Calculated properties

LDA on r²SCAN+rVV10 geometries run on unsupported (010) nanosheet comprising 6 cationic layers of orthorhombic Pca21-ZrO2, polar c axis, coverage of 3 H2O per 27 Å² on each face (remark: not checked against measurements; some molecules are loosely bound and turn easily; sensitive to the arrangement of H) finished: magnitude of the difference between its faces' vacuum levels = 0.01 eV
HSE06 + transition-state theory with a kT/h prefactor run on host Hf-O bond close to the interface of an amorphous HfO2 film on amorphous SiO2, 2.1 Å into the amorphous HfO2 from interface 1, total charge 0, reaction: Hf-O + HF → Hf-F + H-O (remark: one path at one site in one model; not checked against measurements) finished: log10 of the zero-point-corrected forward rate per second (at 125 °C) = -2.1, log10 of the zero-point-corrected forward rate per second (at 400 °C) = 4.2
r2SCAN run on wurtzite AlN co-doped with Sr (12.5% of cation sites) and Ge (12.5% of cation sites), fully relaxed Al36Sr6Ge6N48 supercell, one special quasi-random structure (remark: not checked against measurements) finished: lattice constant a = 3.217 Å, lattice constant c = 5.160 Å
transition-state theory on r²SCAN+rVV10 run on clean TiSi2(001) with the C54 structure, reaction Ru(chd)(CO)3 → C9H7O3Ru* + H* (by C-H scission; Ru(chd)(CO)3 = tricarbonyl(1,3-cyclohexadiene)ruthenium), lateral cell area 1.57 nm², under 10 Pa of gas (remark: this method missed its lab check on sticking probabilities; includes a rearrangement of the surface; the adsorbed molecule has a nearly broken bond; the slab has a lower form; with estimated vibrations) finished: Arrhenius activation energy of the reaction from the adsorbed state (250 °C) = 0.80 eV, log10 of the prefactor of the reaction from the adsorbed state in s⁻¹ (250 °C) = 12.9, log10 of the rate constant of the reaction from the adsorbed state in s⁻¹ (250 °C) = 5.2
RPBE//r²SCAN+rVV10 run on bare Ru(0001), reaction C5H7O2* + NH3 → Hacac + NH2* at a full inhibitor layer of acetylacetone (enol) (bound by Hacac → C5H7O2* + ½ H2; 2.5 per nm²), 1.57 nm² cell (remark: r2SCAN+rVV10 missed its lab check on layers' densities and losses) finished: reaction energy (from the separated reactants to the adsorbed products) = 0.50 eV, reaction energy (from the separated reactants to the separated products) = -0.85 eV, reaction energy (from the separated reactants to the separated products, with the surface annealed) = -0.84 eV, desorption energy of the gaseous product = -1.35 eV
LAK + Landauer transport run on interstitial B at the Σ11 (113)[1-10] symmetric tilt grain boundary in L12 Al3Sc, 1.81 solute atoms per nm² (remark: the same calculation in r2SCAN missed its lab check on pure metals' clean boundaries; may not be converged) finished: specific resistance added to the clean boundary's = -0.26 fΩ m², specific resistance = 1.51 fΩ m², mean electron reflection probability = 46.3 %, Landauer conductance per area = 0.3065 ×10¹⁵ S/m²
rev-vdW-DF2 run on (0001) surface of β-Si3N4 with OH and NH coverages of 6.0 and 6.0 nm⁻², ordered monolayer of the silanetriol C8H20O3Si (O-H* + R-Si(OH)3 → O-Si(OH)2R* + H2O, R = octyl), areal density 4 nm⁻², 2-molecule supercell (remark: this kind of calculation missed its lab check; the silanes aren't cross-linked) finished: monolayer thickness (from the uncoated surface's top atom to the molecules', not counting H) = 10.3 Å
HSE06 run on sinoite (disilicon dinitride oxide), H_i defect, most stable geometry for each charge state (remark: not checked against measurements) finished: change in formation energy at a hydrostatic volume change of -1.5% (charge -1, Fermi level at the valence band top) = 71 meV, change in formation energy at a hydrostatic volume change of +1.5% (charge -1, Fermi level at the valence band top) = -64 meV, change in formation energy at -2% biaxial strain in the (001) plane (charge -1, Fermi level at the valence band top) = 232 meV, change in formation energy at +2% biaxial strain in the (001) plane (charge -1, Fermi level at the valence band top) = -184 meV, change in formation energy at -1% strain under uniaxial stress along [100] (charge -1, Fermi level at the valence band top) = 77 meV, change in formation energy at +1% strain under uniaxial stress along [100] (charge -1, Fermi level at the valence band top) = -83 meV
scalar-relativistic Hartree-Fock run on an isolated pair of neutral H and La atoms, lowest electronic state found, head-on collision, by centre-of-mass energy (remark: not checked against measurements) finished: distance of closest approach (at 1000 eV) = 0.217 Å, distance of closest approach (at 3000 eV) = 0.1161 Å
HSE06 on r²SCAN geometries run on amorphous InGaZnO4, In atom (with a share of the trapped electrons; neighbours O at 2.11, 2.16 and 2.34 Å; nearest metal Ga at 2.62 Å; 1.58 Å from the defect) at an O vacancy (charge 0; the missing O was bonded to 1 In, 1 Ga and 1 Zn; nearest metals In at 1.6 Å, Ga at 1.6 Å, Zn at 2.7 Å, Zn at 3.1 Å and Ga at 3.4 Å) (remark: such values missed their lab check, which had only other elements; a learned potential made the glass; the sign means little, as η is near 1) finished: quadrupole coupling C_Q of ¹¹⁵In = 427 MHz, field-gradient asymmetry η = 0.97
r²SCAN ΔSCF run on a-Ga-Zn-O (cation ratio Ga:Zn = 2:1), Ga atom (neighbours O at 1.86, 1.88, 1.95 and 2.02 Å; H at 1.74 Å; nearest metal Ga at 2.86 Å; 1.63 Å from the defect) at an O vacancy holding two H (charge +2; as one H on metal and a hydroxyl; the missing O was bonded to 3 Ga; nearest metals Ga at 1.6 Å, Ga at 2.0 Å, Ga at 2.7 Å, Ga at 3.4 Å and Ga at 3.4 Å) (remark: not checked against measurements; a learned potential made the glass; includes a lasting rearrangement of the glass; without the cell's charged background, about 0.2 eV higher per unit of positive charge) finished: core-level Ga 2p binding-energy shift (relative to its element's mean in the defect-free film) = 0.45 eV
RPBE run on CsCl-type RuAl(110) / CsCl-type IrAl(110) junction, stack given from the bottom up, maximum strain 0.2%, parallel close-packed rows (remark: the same calculation in r2SCAN missed its lab check; an idealized interface) finished: work of adhesion (between the lower RuAl and the upper IrAl) = 4.13 J/m²
harmonic transition-state theory on optB88-vdW//rev-vdW-DF2 run on dissociation of MoO2Cl2* into MoOCl2* and O* on the Si-terminated (112) surface of tetragonal MoSi2 precovered with 7.3 O atoms/nm², cell cross-section 1.24 nm^2 (remark: the same calculation in rev-vdW-DF2 missed its lab check on clean surfaces' barriers; the layer has a lower arrangement that the search missed; the surface itself rearranges; may include a further rebuilding of the surface; only an estimate, as no saddle converged; may be too fast, as any rise to the separated fragments isn't counted) finished: log10 of the reaction probability per collision from the gas (300 °C, if the layer doesn't block it) = 0.0
LAK + Boltzmann transport with a constant relaxation time run on HfRhGe [Pnma, #62], r²SCAN geometry, b < a < c setting (remark: the same calculation in r2SCAN missed its lab check on Hall coefficients for a constant mean free path) finished: ordinary weak-field Hall coefficient at 295 K (negative if electron-like) (field along a) = -0.224 ×10⁻¹⁰ m³/C, ordinary weak-field Hall coefficient at 295 K (negative if electron-like) (field along b) = 2.47 ×10⁻¹⁰ m³/C, ordinary weak-field Hall coefficient at 295 K (negative if electron-like) (field along c) = 1.94 ×10⁻¹⁰ m³/C, ordinary weak-field Hall coefficient at 295 K (negative if electron-like) (averaged over directions) = 1.39 ×10⁻¹⁰ m³/C
scalar-relativistic CCSD(T) run on single gas-phase pair of neutral As and Pb atoms, lowest state found, head-on (180° c.m. scattering), c.m. energies (remark: not checked against measurements) finished: distance of closest approach (at 300 eV) = 0.944 Å
B2GP-PLYP-D3(BJ)//ωB97X-D3(BJ) run on gas-phase dissociative electron attachment e⁻ + HfCpBr3 → HfBr3⁻ + Cp (remark: not checked against measurements) finished: thermochemical threshold energy at 0 K = 3.39 eV